Computed values

DFT (r2SCAN) gives ScTcRu₂ (space group Fm3̄m, #225) a largest atomic magnetic moment of 1.25 μB, a saturation magnetic polarisation J_s of 0.00 T, a spin polarization ratio at the Fermi energy (absolute value) of 0.0 % and a ferromagnetic stabilization energy relative to the lowest competing magnetic order of -14.7 meV per magnetic atom.

DFT (r2SCAN) gives Cr₄ZnB₄ (space group Immm, #71) a largest atomic magnetic moment of 1.84 μB, a saturation magnetic polarisation J_s of 0.00 T, a spin polarization ratio at the Fermi energy (absolute value) of 0.0 % and a ferromagnetic stabilization energy relative to the lowest competing magnetic order of -124 meV per magnetic atom.

r²SCAN+rVV10 gives Ge₂Sb₂Se₃S₂ (space group P3̄m1, #164) a lowest zone-center optical phonon frequency of -61 cm⁻¹ and a highest Γ-point phonon frequency including LO–TO splitting of 271 cm⁻¹.

DFT (r2SCAN) predicts that Na₄Mg₂Bi₂Sb₃ (space group P4/nmm, #129) has a calculated band gap E_g of 0.0 eV.

hybrid DFT (HSE06) gives NaAs (space group P2₁/c, #14) a calculated minimum direct energy gap of 1.23 eV.

r²SCAN+rVV10 predicts that TlAg₂InTe₄ (space group I4̄2m, #121) has a mass per unit volume of 6.39 g/cm³, an energy relative to competing phases of 55 meV atom⁻¹ and an energy of cohesion of 2.88 eV/atom.

DFT (r2SCAN) predicts that ordered Hf₀.₅Zr₀.₅O₂ (space group I4̄m2, #119) has a mass per unit volume of 6.51 g/cm³, an energy relative to competing phases of 41 meV atom⁻¹ and an energy of cohesion of 7.63 eV/atom.

DD-r²SCANH with spin-orbit coupling predicts that ordered Y₂Sn₀.₅Ge₁.₅O₇ (space group R3̄m, #166) has a calculated band gap E_g of 6.2 eV.